Simulation summary

compound  symmetry  system  functional  remark  result
tetradymite-type Sb2SeTe2  R-3m  S substituting for Se, 1 in 13  r2SCAN+D3(BJ)+SOC  doubtful: it includes the strain energy of another functional's geometry  substitution energy 0.0 eV
Ta$_6$C$_3$N  R3  substitutional germanium on the carbon site (Ge$_{C}$) (site 3 of 3), 1 of 12 replaced  rev-vdW-DF2  -  density of states within about 0.4 eV of the Fermi energy 0.383 states/eV per atom
Ca2GeSiN4  I-4  Bi substituting for Si, 1 in 4  vdW-DF  doubtful: it includes the strain energy of another functional's geometry  substitution energy 6.4 eV
Nb$_4$VMn$_5$  P4/mmm  -  HSE06  -  calculated band gap 0.0 eV
Ge$_3$Sb$_2$SeTe$_5$  Cm  neutral germanium on the tellurium site (Ge$_{Te}$) (site 1 of 5), cell size N$_{atoms}$ = 33  r2SCAN+rVV10  -  density of states within about 0.4 eV of the Fermi energy 0.325 states/eV per atom
SrAu6Ga2  C2/m  -  PBEsol  -  density of states within about 0.4 eV of the Fermi energy 0.344 states/eV per atom
La$_3$NiCu$_3$  C2/m  -  PET-OMat-S (machine-learned potential)  -  ΔH$_f$ -0.2 eV per atom
YZn$_2$Ga  -  (10$\bar{1}$0)-oriented film, ca. 7 Å thick, in the ordered crystal's own setting, outermost Y sites occupied by Gd  HSE06  -  calculated band gap 0.0 eV